First-principles data

Task: estimate the DFT-PBEsol result for Ba2BiSb3 (C2/m) (remark: doubtful).
Answer: mixing enthalpy with respect to Fd-3m BaBi2 and Fd-3m BaSb2 -0.074 meV/atom

Q: What does hybrid DFT (HSE06) give for Ge5Se5S (Cm)?
A: The D(E) averaged from about 0.4 eV below to about 0.4 eV above EF is 0.323 states/eV per atom.

Q: What does HISS give for a (11-20) film of PbTe (about 11 Å thick)?
A: The theoretical smallest valence-to-conduction band gap at the same k-point is 0.235 eV.

Q: What does DFT-PBEsol give for a W2Pt4Ni3(100) slab (C2/m) (8.1-Å-thick slab)?
A: The work function is 4.4 eV.

Q: What does DFT-PBEsol give for La4Sn2O (I4/mmm)?
A: The bulk modulus is 65 GPa.

Q: What does DFT-PBEsol give for Lu on the Sc site (Lu_Sc) (4-fold site) in Sc2CrC2 (C2/m) (substitution level 1/12)?
A: The substitution energy is 0.3 eV.

Q: What does SOGGA give for Y5Ag (P4/mmm) (remark: doubtful: it includes the strain energy of another functional's geometry)?
A: The formation energy from the elements is -0.1 eV atom⁻¹.

Q: What does DFT (r2SCAN) give for the (11-20) surface of K2Hg2AsSb (P3m1) (9.3 Å film)?
A: The surface energy is 0.3 J/m2.

Q: What does DFT-PBEsol give for Zn on the Fe site (Zn_Fe) in filled skutterudite BaFe4Sb12 (substitution level 1/8)?
A: The unit-cell edge length a is 9.146 Å, the doped-site bond distance d_avg, averaged over the 6 nearest neighbours is 2.723 Å and the volume change per atom is 1.431 %.

Task: estimate the DFT (r2SCAN) result for a neutral Si-on-Ni antisite (Si_Ni) in Sr2NiSi3 (Pmm2) (24-atom supercell).
Answer: D(E) averaged from about 0.4 eV below to about 0.4 eV above EF 0.402 states/eV per atom

Task: estimate the DFT-PBEsol result for a HfTa5W6(001) slab (Immm) (13.7-Å-thick slab).
Answer: work function 4.9 eV

Q: What does DFT (r2SCAN) give for P on the Se site (P_Se) in Hf6FeSe2 (P31m) (substitution level 1/6)?
A: The D(E) averaged from about 0.4 eV below to about 0.4 eV above EF is 0.604 states/eV per atom.

Q: What does hybrid DFT (HSE06) give for a neutral Al-on-As antisite (Al_As) (site 6 of 6) in GaAl2As3 (Pm) (relative to the pure elements, supercell of 24 atoms) (remark: doubtful: it includes the strain energy of another functional's geometry)?
A: The defect formation enthalpy ΔHf is 3.8 eV.

Q: What does DFT (r2SCAN) give for GaAl2N2As (P1)?
A: The unit-cell edge length a is 3.399 Å, the unit cell dimension b is 5.562 Å and the lattice constant c is 9.197 Å.

Q: What does hybrid DFT (HSE06) give for K2Sb2SSe3 (P1)?
A: The unit-cell edge length a is 6.559 Å, the unit cell dimension b is 6.696 Å, the lattice constant c is 7.138 Å, the mass per unit volume is 3.670 g/cc, the ⟨dNN⟩ is 2.714 Å and the average distance d_avg from Se to the 2 nearest atoms is 2.724 Å.

Task: estimate the DFT-PBEsol result for a neutral Mg-on-Pd antisite (Mg_Pd) in MgPd2Au5 (Pbam) (relative to the pure elements, supercell of 32 atoms).
Answer: defect formation enthalpy ΔHf -0.8 eV

Q: What does HISS give for a Ga3Al2P4Sb(010) slab (Cm) (7.9-Å-thick slab) (remark: doubtful: it includes the strain energy of another functional's geometry)?
A: The surface energy is 0.9 J/m2.

Task: estimate the DFT (r2SCAN) result for TiNb3Al12 (Im-3m).
Answer: atomic volume 16 Å3/atom

Q: What does DFT-PBEsol give for an InGaP2(010) slab (Cm) (4.0-Å-thick slab)?
A: The surface energy is 0.6 J/m2.

Q: What does DFT (r2SCAN) give for Ba2NiB2O6 (C2/m)?
A: The net spin moment is 0.2 μ_B/atom.

Q: What does DFT-PBEsol give for a Eu(11-20) slab (P63/mmc) (11.4-Å-thick slab)?
A: The net spin moment is 7.6 μ_B/atom.

Task: estimate the DFT (r2SCAN) result for a neutral Cu vacancy defect (v_Cu) in ScCu2O4 (I41/a) (28-atom supercell).
Answer: D(E) averaged from about 0.4 eV below to about 0.4 eV above EF 0.207 states/eV per atom, spin polarization around the Fermi energy 29.63 %, net μ_spin per cell 0.901 μB and maximum local spin moment 0.335 μB

Task: estimate the MS1 result for Na on the In site (Na_In) in Ti2InN (P63/mmc) (substitution level 1/8).
Answer: D(E) averaged from about 0.4 eV below to about 0.4 eV above EF 0.518 states/eV per atom

Q: What does rVV10 give for a free-standing 2D crystal of IrSnS4 (C2/m) (1 layer thick)?
A: The work function is 6.4 eV.

Q: What does MACE-MPA-0 (machine-learned potential) give for Pt on the Si site (Pt_Si) in Fe2Si (P-3m1) (substitution level 1/12)?
A: The substitution energy is 1.7 eV.

Task: estimate the AM05 result for Cl on the Te site (Cl_Te) in Ge4Se3Te (Pmn21) (substitution level 1/4).
Answer: theoretical largest energy gap near the Fermi level 0.575 eV and theoretical ε(lowest unoccupied) − ε(highest occupied) 0.000 eV

Q: What does DFT (r2SCAN) give for a VSn(001) slab (I4/mmm) (14.8-Å-thick slab)?
A: The ⟨dNN⟩ is 2.689 Å, the film thickness t from the outermost nuclear positions is 12.05 Å and the minimum interatomic distance is 2.543 Å.

Task: estimate the HSE12s result for SrMgPdGe2 (I-4m2).
Answer: theoretical E_gap 0.0 eV

Task: estimate the PET-OMat-S (machine-learned potential) result for Pt8Cu (I4/mmm).
Answer: bulk modulus 229 GPa

Task: estimate the PET-OMAD-S (machine-learned potential) result for La2Rh2Zn (C2/c).
Answer: bulk modulus 87 GPa

Task: estimate the HSE12 result for a Sc2BiO2(101) slab (I4/mmm) (7.0-Å-thick slab) (remark: doubtful: it includes the strain energy of another functional's geometry).
Answer: surface energy 1.0 J/m2

Q: What does DFT-PBEsol give for a neutral Se vacancy (next to 1 Ti and 2 Zr) in a sheet of ZrTi2Se6 (27-atom cell, from the pure elements)?
A: The defect formation enthalpy ΔHf is 2.3 eV.